compound & space group & method & result \\
\hline
Mg3Sc2La & No. 123 & r2SCAN+SOC & near-Fermi-level density of states (DOS, window half-width ≈ 0.2 eV) 1.032 states/eV per atom \\
PdLu & No. 63 & DFT-r2SCAN & near-Fermi-level density of states (DOS, window half-width ≈ 0.2 eV) 0.597 states/eV per atom; Fermi-surface average of vF 5.572 10⁵ m/s \\